Simulation summary

Task: estimate the harmonic transition-state theory on r2SCAN+rVV10//rev-vdW-DF2 result for the reaction AlH(CH3)Cl* → AlH(CH3)* + Cl* on Al-terminated RuAl(100) (remark: the same calculation in rev-vdW-DF2 missed its lab check on barriers).
Answer: log10 kf(200 °C) in s⁻¹ 5.0, log10 kf(300 °C) in s⁻¹ 6.4, log10 kf(400 °C) in s⁻¹ 7.4, log10 of the backward rate constant in site⁻¹ s⁻¹ at 300 °C and unit coverages 11.8 and log10 of the reactive sticking coefficient at 300 °C 0.0

Q: What does harmonic transition-state theory on optB88-vdW//rev-vdW-DF2 give for the dissociation of adsorbed CH2CHCCH2 into adsorbed CH2CCHCH and H on Ru(10-15) (remark: the same calculation in rev-vdW-DF2 missed its lab check on barriers)?
A: The log10 kf(200 °C) in s⁻¹ is 10.2, the log10 kf(300 °C) in s⁻¹ is 10.7, the log10 kf(400 °C) in s⁻¹ is 11.1 and the log10 of the backward rate constant in site⁻¹ s⁻¹ at 300 °C and unit coverages is 6.6.

Q: What does harmonic transition-state theory on RPBE//rev-vdW-DF2 give for breakdown of CH3C already adsorbed on Si-terminated Mo5Si3(110) into CH3* and adsorbed C?
A: The log10 kf(200 °C) in s⁻¹ is -13.9, the log10 kf(300 °C) in s⁻¹ is -9.1, the log10 kf(400 °C) in s⁻¹ is -5.8 and the log10 of the backward rate constant in site⁻¹ s⁻¹ at 300 °C and unit coverages is -0.6.

Q: What does harmonic transition-state theory on rev-vdW-DF2 give for cyclopentadiene dehydrogenation (C5H6* → C5H5* + H*) on N/Ti-terminated TiN(100) (remark: this method missed its lab check on barriers)?
A: The log10 kf(200 °C) in s⁻¹ is 7.6, the log10 kf(300 °C) in s⁻¹ is 8.4, the log10 kf(400 °C) in s⁻¹ is 9.1, the log10 of the backward rate constant in site⁻¹ s⁻¹ at 300 °C and unit coverages is 5.0 and the log10 of the reactive sticking coefficient at 300 °C is -2.3.

Q: What does harmonic transition-state theory on r2SCAN+rVV10//rev-vdW-DF2 give for the reaction CoCp(CO)2* → Co(cyclo[CCHCHCHCH])(CO)2* + H* on Si-terminated CoSi2(111) precovered with 1.3 Co(Cp) per nm² (cell cross-section 1.49 nm^2) (remark: the same calculation in rev-vdW-DF2 missed its lab check on clean surfaces' barriers; an adsorbed state may be short-lived)?
A: The log10 kf(200 °C) in s⁻¹ is 6.6, the log10 kf(300 °C) in s⁻¹ is 7.6 and the log10 kf(400 °C) in s⁻¹ is 8.4.

Q: What does harmonic transition-state theory on optB88-vdW//rev-vdW-DF2 give for the dissociation of adsorbed BHF2 into adsorbed BF2 and H on W(110) (remark: the same calculation in rev-vdW-DF2 missed its lab check on barriers)?
A: The log10 kf(200 °C) in s⁻¹ is 11.9, the log10 kf(300 °C) in s⁻¹ is 12.2, the log10 kf(400 °C) in s⁻¹ is 12.5, the log10 of the backward rate constant in site⁻¹ s⁻¹ at 300 °C and unit coverages is 11.0 and the log10 of the reactive sticking coefficient at 300 °C is 0.0.

Task: estimate the harmonic transition-state theory on optB88-vdW//rev-vdW-DF2 result for the reaction RhO(cod)* → RhO* + cod* on Rh(111) (cod: 1,5-cyclooctadiene) (remark: the same calculation in rev-vdW-DF2 missed its lab check on barriers; DFT didn't follow the whole path).
Answer: log10 kf(200 °C) in s⁻¹ -5.1, log10 kf(300 °C) in s⁻¹ -1.9, log10 kf(400 °C) in s⁻¹ 0.4 and log10 of the backward rate constant in site⁻¹ s⁻¹ at 300 °C and unit coverages 8.1

Q: What does harmonic transition-state theory on rev-vdW-DF2 give for the reaction HCN* → CH* + N* on Si-terminated TiSi(210) (axes b < c < a) (remark: this method missed its lab check on barriers)?
A: The log10 kf(200 °C) in s⁻¹ is 4.1, the log10 kf(300 °C) in s⁻¹ is 5.7, the log10 kf(400 °C) in s⁻¹ is 6.8, the log10 of the backward rate constant in site⁻¹ s⁻¹ at 300 °C and unit coverages is 0.0 and the log10 of the reactive sticking coefficient at 300 °C is 0.0.

Task: estimate the harmonic transition-state theory on optB88-vdW//rev-vdW-DF2 result for Ta(CH3O)3(ads) → Ta(CH3O)2(ads) + CH3O(ads) on TaSi2(10-12) with Si termination (remark: the same calculation in rev-vdW-DF2 missed its lab check on barriers; the surface itself rearranges; only an estimate, as no saddle converged).
Answer: log10 kf(200 °C) in s⁻¹ 6.5, log10 kf(300 °C) in s⁻¹ 7.6, log10 kf(400 °C) in s⁻¹ 8.5 and log10 of the backward rate constant in site⁻¹ s⁻¹ at 300 °C and unit coverages 5.1

Task: estimate the harmonic transition-state theory on RPBE//rev-vdW-DF2 result for release of N,N'-dimethylacetamidinate from adsorbed Al(Me-amd)(CH3) as Me-amd*, leaving Al(CH3)*, on Al/Co-terminated CoAl(110) (Me-amd: N,N'-dimethylacetamidinate).
Answer: log10 kf(200 °C) in s⁻¹ 8.1, log10 kf(300 °C) in s⁻¹ 8.7, log10 kf(400 °C) in s⁻¹ 9.1 and log10 of the backward rate constant in site⁻¹ s⁻¹ at 300 °C and unit coverages 6.8

Q: What does harmonic transition-state theory on rev-vdW-DF2 give for the elementary step Al(CH3)2Cl* + TiF4* → Al(CH3)2ClF* + TiF3* on the Al-terminated (110) surface of γ-TiAl (remark: this method missed its lab check on barriers; a much lower path may exist)?
A: The log10 k_fwd (s⁻¹ per site, unit coverages) at 200 °C is -3.2, the log10 k_fwd (s⁻¹ per site, unit coverages) at 300 °C is -0.1, the log10 k_fwd (s⁻¹ per site, unit coverages) at 400 °C is 2.1 and the log10 of the backward rate constant in site⁻¹ s⁻¹ at 300 °C and unit coverages is 2.6.

Q: What does harmonic transition-state theory on RPBE//rev-vdW-DF2 give for the reaction SiH2F2* → SiH2F* + F* on Mo(321) (remark: it probably has a faster way to split; further bonds break past the saddle)?
A: The log10 kf(200 °C) in s⁻¹ is 9.4, the log10 kf(300 °C) in s⁻¹ is 9.9, the log10 kf(400 °C) in s⁻¹ is 10.3, the log10 of the backward rate constant in site⁻¹ s⁻¹ at 300 °C and unit coverages is 0.4 and the log10 of the reactive sticking coefficient at 300 °C is 0.0.

Q: What does harmonic transition-state theory on rev-vdW-DF2 give for the reaction SiF* + H* → HF* + Si* on Si-terminated C54-TiSi2(111) (remark: this method missed its lab check on barriers; a lower path, on which other bonds change too, may exist)?
A: The log10 k_fwd (s⁻¹ per site, unit coverages) at 200 °C is -4.7, the log10 k_fwd (s⁻¹ per site, unit coverages) at 300 °C is -1.5 and the log10 k_fwd (s⁻¹ per site, unit coverages) at 400 °C is 0.7.

Q: What does harmonic transition-state theory on RPBE//rev-vdW-DF2 give for H2* → 2 H* on CH2CHCH2-precovered Ir(111) (2.9 CH2CHCH2/nm²) (cell cross-section 1.03 nm^2) (remark: the saddle is mainly another motion than the bond's breaking)?
A: The log10 kf(200 °C) in s⁻¹ is 10.3, the log10 kf(300 °C) in s⁻¹ is 10.7, the log10 kf(400 °C) in s⁻¹ is 11.0, the log10 of the backward rate constant in site⁻¹ s⁻¹ at 300 °C and unit coverages is 7.3 and the log₁₀ of the reaction probability per gas-surface collision at 300 °C, without blocking by the layer is -3.5.

Task: estimate the harmonic transition-state theory on r2SCAN+rVV10//rev-vdW-DF2 result for the reaction C6H6* → CHCHCHCHCHCH* on Cu(111) (remark: the same calculation in rev-vdW-DF2 missed its lab check on barriers).
Answer: log10 kf(200 °C) in s⁻¹ -7.0, log10 kf(300 °C) in s⁻¹ -3.8, log10 kf(400 °C) in s⁻¹ -1.5, log₁₀ of the backward rate constant kb (s⁻¹) at 300 °C 10.2 and log10 of the reactive sticking coefficient at 300 °C -12.1

Task: estimate the harmonic transition-state theory on r2SCAN+rVV10//rev-vdW-DF2 result for the reaction HI* → H* + I* on Ni/Si-terminated NiSi(111) (remark: the same calculation in rev-vdW-DF2 missed its lab check on barriers; the saddle is mainly another motion than the bond's breaking).
Answer: log10 kf(200 °C) in s⁻¹ 12.5, log10 kf(300 °C) in s⁻¹ 12.5, log10 kf(400 °C) in s⁻¹ 12.6, log10 of the backward rate constant in site⁻¹ s⁻¹ at 300 °C and unit coverages -5.2 and log10 of the reactive sticking coefficient at 300 °C 0.0

Q: What does harmonic transition-state theory on RPBE//rev-vdW-DF2 give for Rh(CH2CHCH2)3* + H* → Rh(CH2CHCH2)2* + CH3CHCH2* on Si-terminated RhSi(011) (MnP-type, b < a < c) (remark: the saddle is only one stage's, and another may be higher; the barrier may be too low, as DFT didn't follow the whole path; DFT didn't follow the whole path)?
A: The log10 k_fwd (s⁻¹ per site, unit coverages) at 200 °C is 3.7, the log10 k_fwd (s⁻¹ per site, unit coverages) at 300 °C is 5.4, the log10 k_fwd (s⁻¹ per site, unit coverages) at 400 °C is 6.7 and the log10 of the backward rate constant in site⁻¹ s⁻¹ at 300 °C and unit coverages is -7.2.

Task: estimate the harmonic transition-state theory on r2SCAN+rVV10//rev-vdW-DF2 result for the reaction Mo(NH)I2* → Mo(NH)I* + I* on Mo/N-terminated β-Mo2N(001) (remark: the same calculation in rev-vdW-DF2 missed its lab check on barriers; the program warned about an electronic state).
Answer: log10 kf(200 °C) in s⁻¹ 11.7, log10 kf(300 °C) in s⁻¹ 11.9, log10 kf(400 °C) in s⁻¹ 11.9 and log10 of the backward rate constant in site⁻¹ s⁻¹ at 300 °C and unit coverages 7.5

Q: What does harmonic transition-state theory on r2SCAN+rVV10//rev-vdW-DF2 give for the reaction Cu(dmap)2* → Cu(CH3N(CH3)CH2C(CH3)O)(dmap)* + H* on Al-terminated θ-CuAl2(001) precovered with 3.8 CH3 per nm² (1.83 nm² cell, dmap: 1-dimethylamino-2-propoxide) (remark: the same calculation in rev-vdW-DF2 missed its lab check on clean surfaces' barriers; the surface itself rearranges; the layer rearranges into a higher form than its reference, and a lower one may exist; the barrier may be too high, as the path starts above the reactants' lowest state; the search may have missed a lower arrangement of the layer; may be too fast, as any rise to the separated fragments isn't counted)?
A: The log10 kf(200 °C) in s⁻¹ is -4.1, the log10 kf(300 °C) in s⁻¹ is -0.9 and the log10 kf(400 °C) in s⁻¹ is 1.3.

Task: estimate the harmonic transition-state theory on r2SCAN+rVV10//rev-vdW-DF2 result for the reaction SiCl2F2* → SiCl2F* + F* on Si-terminated Mo3Si(110) (remark: the same calculation in rev-vdW-DF2 missed its lab check on barriers; DFT didn't follow the whole path).
Answer: log10 kf(200 °C) in s⁻¹ 8.4, log10 kf(300 °C) in s⁻¹ 9.0, log10 kf(400 °C) in s⁻¹ 9.4, log10 of the backward rate constant in site⁻¹ s⁻¹ at 300 °C and unit coverages 3.9 and log10 of the reactive sticking coefficient at 300 °C -4.0

Task: estimate the harmonic transition-state theory on RPBE//rev-vdW-DF2 result for the reaction SiCl2CH3* → CH3* + SiCl2* on Ni(111).
Answer: log10 kf(200 °C) in s⁻¹ 3.8, log10 kf(300 °C) in s⁻¹ 5.3, log10 kf(400 °C) in s⁻¹ 6.3 and log10 of the backward rate constant in site⁻¹ s⁻¹ at 300 °C and unit coverages 7.0

Task: estimate the harmonic transition-state theory on optB88-vdW//rev-vdW-DF2 result for the reaction AlH3(N(CH3)3)* → AlH2(N(CH3)3)* + H* on Al/Sc-terminated Al3Sc(111) precovered with 6.9 Cl per nm² (cell cross-section 1.16 nm^2) (remark: the same calculation in rev-vdW-DF2 missed its lab check on clean surfaces' barriers; an adsorbed state may be short-lived; it may split as it lands; may be too fast, as any rise to the separated fragments isn't counted).
Answer: log10 kf(200 °C) in s⁻¹ 10.2, log10 kf(300 °C) in s⁻¹ 10.7 and log10 kf(400 °C) in s⁻¹ 11.1

Q: What does harmonic transition-state theory on r2SCAN+rVV10//rev-vdW-DF2 give for Nb(CH3)3Cl2* + SiI3* → Nb(CH3)3Cl* + SiClI3* on NbSi2(10-12) (Si termination) (remark: the same calculation in rev-vdW-DF2 missed its lab check on barriers; only an estimate, as no saddle converged)?
A: The log10 k_fwd (s⁻¹ per site, unit coverages) at 200 °C is 1.9, the log10 k_fwd (s⁻¹ per site, unit coverages) at 300 °C is 4.4, the log10 k_fwd (s⁻¹ per site, unit coverages) at 400 °C is 6.1 and the log10 of the backward rate constant in site⁻¹ s⁻¹ at 300 °C and unit coverages is 8.5.

Task: estimate the harmonic transition-state theory on r2SCAN+rVV10//rev-vdW-DF2 result for the reaction SiH2I2* → SiH2I* + I* on Si-terminated ZrSi2(021) (axes c < a < b) (remark: the same calculation in rev-vdW-DF2 missed its lab check on barriers).
Answer: log10 kf(200 °C) in s⁻¹ 12.0, log10 kf(300 °C) in s⁻¹ 12.0, log10 kf(400 °C) in s⁻¹ 12.0, log10 of the backward rate constant in site⁻¹ s⁻¹ at 300 °C and unit coverages -5.0 and log10 of the reactive sticking coefficient at 300 °C -0.1

Task: estimate the harmonic transition-state theory on optB88-vdW//rev-vdW-DF2 result for the surface reaction AlH(CH3)Cl_ads → Al(CH3)Cl_ads + H_ads on RhAl(110), Al/Rh termination (remark: the same calculation in rev-vdW-DF2 missed its lab check on barriers).
Answer: log10 kf(200 °C) in s⁻¹ 12.8, log10 kf(300 °C) in s⁻¹ 12.9, log10 kf(400 °C) in s⁻¹ 13.0, log10 of the backward rate constant in site⁻¹ s⁻¹ at 300 °C and unit coverages 12.9 and log10 of the reactive sticking coefficient at 300 °C 0.0

Task: estimate the harmonic transition-state theory on rev-vdW-DF2 result for the reaction of adsorbed Si2H6 with adsorbed F to form adsorbed SiH3SiH2 and adsorbed HF on the Si-terminated (112) surface of MoSi2 in the tetragonal structure (remark: this method missed its lab check on barriers; a lower path, on which other bonds change too, may exist).
Answer: log10 k_fwd (s⁻¹ per site, unit coverages) at 200 °C -6.8, log10 k_fwd (s⁻¹ per site, unit coverages) at 300 °C -3.5, log10 k_fwd (s⁻¹ per site, unit coverages) at 400 °C -1.2 and log10 of the backward rate constant in site⁻¹ s⁻¹ at 300 °C and unit coverages 3.3

Task: estimate the harmonic transition-state theory on RPBE//rev-vdW-DF2 result for the reaction Ni(tmeda)(C2H5)Cl* → Ni(tmeda)Cl* + C2H5* on Al/Ni-terminated NiAl(110) (tmeda: tetramethylethylenediamine).
Answer: log10 kf(200 °C) in s⁻¹ 0.9, log10 kf(300 °C) in s⁻¹ 3.0, log10 kf(400 °C) in s⁻¹ 4.5 and log10 of the backward rate constant in site⁻¹ s⁻¹ at 300 °C and unit coverages -1.8

Q: What does harmonic transition-state theory on rev-vdW-DF2 give for Al(CH3CH(CH2)CH3)2* + Ta(CH3)3Cl2* → Al(CH3CH(CH2)CH3)2Cl* + Ta(CH3)3Cl* on the Al-terminated Al3Ta(110) surface (remark: this method missed its lab check on barriers; an adsorbed state has a lower form, perhaps behind a barrier; a lower minimum lies just before the saddle; further bonds break past the saddle)?
A: The log10 k_fwd (s⁻¹ per site, unit coverages) at 200 °C is 13.0, the log10 k_fwd (s⁻¹ per site, unit coverages) at 300 °C is 13.1 and the log10 k_fwd (s⁻¹ per site, unit coverages) at 400 °C is 13.1.

Q: What does harmonic transition-state theory on optB88-vdW//rev-vdW-DF2 give for the dissociation of adsorbed Ir(CH2CHCH2) into adsorbed Ir and CH2CHCH2 on the Si-terminated (011) surface of IrSi (lattice parameters b < a < c) (remark: the same calculation in rev-vdW-DF2 missed its lab check on barriers; the surface itself rearranges; the barrier may be far too high, as the path may not begin at the reactant's lowest pose)?
A: The log10 kf(200 °C) in s⁻¹ is -1.5, the log10 kf(300 °C) in s⁻¹ is 1.0, the log10 kf(400 °C) in s⁻¹ is 2.8 and the log10 of the backward rate constant in site⁻¹ s⁻¹ at 300 °C and unit coverages is 7.8.

Q: What does harmonic transition-state theory on RPBE//rev-vdW-DF2 give for the reaction Ta(HCl)(NH2)Cl* → Ta(NH2)Cl* + HCl* on N-terminated ε-TaN(10-11) (remark: a reactant or product has no intact minimum; further bonds break past the saddle)?
A: The log10 kf(200 °C) in s⁻¹ is 8.3, the log10 kf(300 °C) in s⁻¹ is 9.0 and the log10 kf(400 °C) in s⁻¹ is 9.6.